First-principles data

Within HSE06 at r2SCAN's lattice, N_O-Si_Zr in monoclinic zirconium oxide (space group P21/c) (defect charge +2, O site with CN = 3, C1 point symmetry) is found to have a bond length r(N–O) in the defect centre of 1.351 Å and an interatomic distance d_Si–O from the defect Si, averaged over 3 adjacent O atoms of 1.714 Å.